{"formula": "amorphous InGaZnO4", "case": "O atom (neighbours Zn at 1.90 Å (which has 4 O), Zn at 1.93 Å (5 O), In at 2.05 Å (5 O)), defect-free, quenched sample 3, 1 eV broadening, energy scale calibrated to ZnO's measured peak", "xc": "r2SCAN with a full core hole", "remark": "such values missed their lab check; a learned potential made the glass", "oxygen K-edge XAS onset (0.25 Mb cross-section threshold) [eV]": 531.62, "intensity-weighted mean energy of the O K-edge absorption (528–548 eV) [eV]": 538.72, "O K-edge NEXAFS peak position (1st of 4) [eV]": 534.7, "O K-edge photoabsorption peak location (no. 2 of 4) [eV]": 536.7, "O K-edge absorption peak energy (3rd of 4 peaks) [eV]": 542.4, "O K-edge NEXAFS peak position (4th of 4) [eV]": 546.6}
{"formula": "Cu", "sg": "Fm-3m", "case": "free-standing 0.45 nm diameter [100] nanowire, 5 atoms per repeat, 300 K, current along the wire", "xc": "r2SCAN", "remark": "not checked against measurements; very sensitive to the Fermi level", "ballistic electrical conductance for a chemical potential shift of -0.2 eV [G₀]": 1.09, "ballistic electrical conductance for a chemical potential shift of -0.1 eV [G₀]": 1.01, "ballistic electrical conductance for a chemical potential shift of +0.1 eV [G₀]": 2.84, "ballistic electrical conductance for a chemical potential shift of +0.2 eV [G₀]": 3.01}
{"formula": "monoclinic HfO2(010) between TiN(001) electrodes with 7.5 more O per nm²", "case": "Al on Hf's site (3.4 Å into the monoclinic HfO2(010) from the electrode's outer plane; nearest its centre are Al at 0.0 Å, O at 1.8 Å and O at 1.8 Å) in a stack", "xc": "PBEsol on r2SCAN geometries", "remark": "atoms' shifts narrowly missed their lab check; one small model of the interface", "defect-induced Ti 2p BE shift in the initial-state approximation (one atom, 3.0 Å from the defect center) [eV]": 0.02, "initial-state Hf 4f core-electron binding energy shift (ΔCEBE) induced by the defect on one atom lying 3.1 Å from its centre, the lower in value of 2 classes at that radius [eV]": -0.06, "initial-state contribution to the defect-induced Hf 4f binding-energy shift ΔEB of an individual atom 3.1 Å from the defect center (algebraically higher of 2 distinct shifts at that distance) [eV]": 0.10, "defect-induced O 1s BE shift in the initial-state approximation (one atom, 3.2 Å from the defect center) [eV]": -0.32, "initial-state O 1s core-electron binding energy shift (ΔCEBE) induced by the defect on one atom lying 3.4 Å from its centre, the lower in value of 2 classes at that radius [eV]": -0.43, "initial-state contribution to the defect-induced O 1s binding-energy shift ΔEB of an individual atom 3.4 Å from the defect center (algebraically higher of 2 distinct shifts at that distance) [eV]": -0.01}
{"formula": "amorphous In-Ga-Zn-O (In:Ga:Zn = 3:1:2)", "case": "O atom (bonded to 2 Ga and 1 Zn; 3.09 Å from the defect) at interstitial H (charge -1; as a hydroxyl; nearest metals In at 2.7 Å, In at 2.8 Å, In at 2.8 Å, Ga at 2.9 Å and Zn at 3.3 Å)", "xc": "LAK on r2SCAN geometries", "remark": "such values missed their lab check; a learned potential made the glass; it may ionize in a larger cell; metals trap two of the electrons, and in HSE06 such forms are almost never as stable as charge +1", "¹⁷O C_Q [MHz]": 4.44}
{"formula": "aqueous cleavage of the Si-O bond of Si(CH3)-O at a corner of the cage Si4O6, whose other corners bear H (a cluster model of a low-k organosilicate) by water (helped by H3PO4)", "case": "with 3 extra water molecules treated explicitly, 1 mol L⁻¹ etchant, direct pathway involving no adduct", "xc": "ωB97M-V/SMD//B3LYP-D4", "remark": "this method missed its lab check", "gas-phase electronic contribution to the activation free energy at 25 °C [kJ/mol]": -5.0, "continuum solvation contribution to the Gibbs energy of activation at 25 °C [kJ/mol]": 25.3, "zero-point energy contribution to the Gibbs free energy of activation at 25 °C [kJ/mol]": -1.9, "thermal enthalpy term in the activation free energy at 25 °C [kJ/mol]": -0.2, "entropic component of the activation free energy (−TΔS, 25 °C) [kJ/mol]": 58.3}
{"formula": "bare C54-TiSi2(001)", "case": "tricarbonyl(trimethylenemethane)ruthenium adsorbed on a full inhibitor layer of pyridine (bound by pyridine → C5H4N* + H*; 3.8 per nm²), less one molecule per cell,, 1.57 nm² cell", "xc": "r2SCAN+rVV10", "remark": "the slab has a lower form", "shortest oxygen–titanium distance, from the molecule to the surface [angstrom]": 3.29, "vertical position of the precursor's Ru atom relative to the topmost non-hydrogen atom of the unperturbed layer, positive above [angstrom]": 1.5, "net molecular charge in the adsorbed state (Bader partitioning) [e]": -0.05}
{"formula": "Zr–O scission in ZrO2 by NH2OH(aq) (attacking atom: O, cluster model: Zr(OH)3-OZr(OH)3)", "case": "with 3 extra water molecules treated explicitly, 1 mol L⁻¹ etchant, direct pathway involving no adduct", "xc": "ωB97M-V/SMD//B3LYP-D4", "remark": "this method missed its lab check; includes the metal's uptake of water; the metal may hold too few waters; forms with a further bridge, which can be much lower, were left out", "electronic energy of the entrance-channel complex relative to the separated-reactant asymptote [kJ/mol]": -154.2, "electronic energy of the transition state relative to the separated reactants (Zr-O forms and Zr-O breaks) [kJ/mol]": -99.3, "product complex (PC) electronic energy relative to infinitely separated reactants [kJ/mol]": -117.9}
{"formula": "an isolated pair of neutral Si and V atoms", "case": "lowest electronic state found, positive if the V end is positive", "xc": "scalar-relativistic r2SCAN", "dipole moment μ at an interatomic distance of 0.45 Å [D]": 5.75, "dipole moment μ at an interatomic distance of 0.5 Å [D]": 5.14, "dipole moment μ at an interatomic distance of 0.6 Å [D]": 3.16, "dipole moment μ at an interatomic distance of 0.7 Å [D]": 2.34, "dipole moment μ at an interatomic distance of 0.8 Å [D]": 2.07, "dipole moment μ at an interatomic distance of 0.9 Å [D]": 2.31}
{"formula": "gaseous Ru(acac)2(CO)⁺", "case": "doublet, cation of: bis(acetylacetonato)(carbonyl)ruthenium", "xc": "ωB97X-D3(BJ)", "ZPE [eV]": 6.460}
{"formula": "HfZrO4", "sg": "P-1", "case": "Pb on Zr's site, an ordered alloy", "xc": "r2SCAN with HSE06 band edges", "remark": "a further charge may be stable", "most positive stable charge state [e]": 0.00, "minimum stable charge q_min [e]": -2}
{"formula": "single gas-phase pair of neutral Si and Ge atoms", "case": "lowest electronic state found, unrestricted calculation", "xc": "scalar-relativistic r2SCAN", "2M_S at R = 0.5 Å": 0.00, "2M_S at R = 0.6 Å": 0.00, "2M_S at R = 0.7 Å": 0.00, "2M_S at R = 0.8 Å": 0.00, "2M_S at R = 0.9 Å": 0.00, "2M_S at R = 1 Å": 0.00}
{"formula": "monoclinic HfO2", "sg": "P21/c", "case": "As on Hf's site, charge -1", "xc": "PBEsol", "on-site force constant of As along the softest direction [eV/Å²]": 15.5, "middle eigenvalue of the on-site force-constant matrix of As [eV/Å²]": 17.2, "on-site spring constant k_max of arsenic in the direction of greatest stiffness [eV/Å²]": 20.7}
{"formula": "a-Si3N4 with 4.3 NH2/nm² and 4.3 NH/nm²", "case": "reaction N-H* + Ru(EtCp)2 → N-Ru(EtCp)* + EtCpH (Ru(EtCp)2 = bis(ethylcyclopentadienyl)ruthenium) at a full inhibitor layer of methanesulfonic acid (bound by MeSO3H + NH2* → CH3SO3* + NH3; 3.4 per nm²), less one molecule per cell,, 1.16 nm² surface unit cell", "xc": "r2SCAN+rVV10", "remark": "a spectator ligand has slipped on or left its metal; an unconfirmed saddle; one patch of a glass that a learned potential made; the slab has a lower form", "TS bond length of the reacting H–C pair [angstrom]": 1.17, "TS bond length of the reacting Ru–N pair [angstrom]": 2.13, "TS bond length of the reacting N–H pair [angstrom]": 2.81, "smallest of 5 reacting Ru–C interatomic distances at the saddle point [angstrom]": 2.14, "TS Ru–C distance (reacting, longest of 5) [angstrom]": 2.24}
{"formula": "ZrN", "sg": "Fm-3m", "case": "Ni substituting for N (NiN)", "xc": "optB86b-vdW on r2SCAN geometries", "remark": "not checked against measurements", "solution energy of Ni relative to bulk Ni and N2 [eV]": 4.83}
{"formula": "zinc-blende Si0.5Ge0.5", "case": "B-vacancy pair (BGe–VSi), atomically ordered alloy, defect with charge q = +1", "xc": "r2SCAN", "⟨q_Bader⟩ over 3 Si atoms at 2.6 Å from the defect centre [e]": 0.76, "⟨q_Bader⟩ over 3 Ge atoms at 3.2 Å from the defect centre [e]": -0.28, "⟨q_Bader⟩ over 6 Si atoms at 4.1 Å from the defect centre [e]": 0.33, "⟨q_Bader⟩ over 3 Ge atoms at 4.7 Å from the defect centre [e]": -0.34}
{"formula": "rearranged configuration of a-SiO2 with surface OH after HCl adsorption at 0.7 molecules/nm²", "case": "surface unit cell of 1.45 nm²", "xc": "HSE06//r2SCAN+rVV10", "remark": "one patch of a glass that a learned potential made", "vacuum level offset between the modified and unmodified surfaces (modified minus unmodified), referenced to the bulk-like region of the slab [eV]": 0.28}
{"formula": "W (110), bare", "case": "Hf(NO3)4 adsorbed on a full inhibitor layer of acetic acid (bound by AcOH → C2H3O2* + ½ H2; 7.4 per nm²), 1.48 nm² surface unit cell", "xc": "transition-state theory on optB88-vdW//r2SCAN+rVV10", "remark": "not checked against measurements; the adsorbed precursor is ionized, so this holds only at about one per cell; with estimated vibrations", "activation energy of non-dissociative desorption at 250 °C (Arrhenius) [eV]": 1.01, "log10 of the rate coefficient for molecular desorption in s⁻¹ at 150 °C": 5.6, "log10 of the rate coefficient for molecular desorption in s⁻¹ at 250 °C": 7.9, "log10 of the rate coefficient for molecular desorption in s⁻¹ at 350 °C": 9.4}
{"formula": "dissociation of adsorbed CH3C into CH2C* and H* on Si-terminated t-MoSi2(112) (tetragonal)", "xc": "optB88-vdW//rev-vdW-DF2", "remark": "not checked against measurements; the surface itself rearranges", "reaction energy with each species adsorbed separately [eV]": 0.14}
{"formula": "non-crystalline In-Ga oxide of metal composition In:Ga = 1:1", "case": "O atom (bonded to 4 In at 2.11 to 2.47 Å), quenched, defect-free, sample ID 1", "xc": "r2SCAN with semicore states", "remark": "such values missed their lab check; a learned potential made the glass", "¹⁷O C_Q [MHz]": -1.32}
{"formula": "gas-phase dissociative electron attachment e⁻ + NbO(OMe)3 → Nb(OMe)3 + O⁻", "xc": "r2SCAN-D4//ωB97X-D3(BJ)", "remark": "not checked against measurements", "minimum energy thermochemically required for the reaction at 0 K [eV]": 6.53}
{"formula": "dissociation of gas-phase ZrF(OH)3⁺ into Zr(OH)3⁺ and F", "xc": "ωB97M-V//ωB97X-D3(BJ)", "remark": "not checked against measurements", "0 K dissociation energy [eV]": 2.22}
{"formula": "CH3CH* → CH3C* + H* on Ru(0001)", "xc": "harmonic transition-state theory on RPBE//rev-vdW-DF2", "log10 of the rate constant of the forward reaction in s⁻¹ at 200 °C": 13.0, "log10 of the rate constant of the forward reaction in s⁻¹ at 300 °C": 13.1, "log10 of the rate constant of the forward reaction in s⁻¹ at 400 °C": 13.1, "log10 of the reverse rate coefficient in s⁻¹ per surface site at 300 °C, for unit coverages of the reacting species": 6.1}
{"formula": "a-HfSiO4", "case": "one Kr atom, lowest-energy interstitial site of one cell, centre 3.24 Å from the nearest pristine host atom, shortest contact with the host Kr···O 3.31 Å", "xc": "rev-vdW-DF2 on r2SCAN+rVV10 geometries", "remark": "not checked against measurements; a learned potential made the glass", "solution energy E_sol (gas-phase reference, negative = bound) [eV]": -0.34}
{"formula": "N-doped amorphous In-Zn-O (one N_O, In:Zn = 5:1)", "case": "charge -1, as a nitride ion, with N bonded to Zn at 1.93 Å, Zn at 1.94 Å, In at 2.12 Å, In at 2.15 Å", "xc": "r2SCAN", "remark": "a learned potential made the glass", "highest harmonic vibrational frequency of the defect atoms (host fixed) [cm-1]": 608, "AIM charge q(N) of that atom [e]": -1.50}